Calculated properties

Formula  Symmetry  System  Functional  Remark  Isotropic ¹¹⁹Sn hyperfine coupling a [MHz]  Axial ¹¹⁹Sn hyperfine coupling b (A∥ = a + 2b) [MHz]
cassiterite (SnO₂)  -  indium incorporated on the tin sublattice, charge +1, spin 1, about C2v symmetry, nucleus: Sn with 6 O at 2.04 to 2.07 Å, 4.76 Å from the atom with the most spin, mean of 2 alike  HSE06  the isotropic part lacks core polarization  5.31  0.13
monoclinic HfO2  P21/c  Si on Hf's site next to Sn on Hf's site, charge -1, spin 1/2, about C1 symmetry, nucleus: Sn with 6 O at 2.05 to 2.44 Å, part of the defect and with the most spin  r2SCAN on HSE06 geometries  this charge is never the stable one; the isotropic part lacks core polarization  -23015  -119
ZB InP  -  complex formed by a phosphorus monovacancy and tin incorporated on the indium sublattice, charge +1, spin 1/2, about Cs symmetry, nucleus: Sn with 3 P at 2.61 Å, part of the defect, 3.85 Å from the atom with the most spin  r2SCAN on HSE06 geometries  this charge is never the stable one; the isotropic part lacks core polarization  -5554  -46.7
beta-Ga₂O₃  -  complex formed by tin incorporated on the gallium sublattice and lithium incorporated on the gallium sublattice, charge +1, spin 1, on the Ga site with 4 O at a mean 1.84 Å and the Ga site with 6 O at a mean 2.00 Å, about Cs symmetry, nucleus: Sn with 6 O at 2.01 to 2.12 Å, part of the defect, 4.49 Å from the atom with the most spin  r2SCAN on HSE06 geometries  the isotropic part lacks core polarization  5.73  -0.15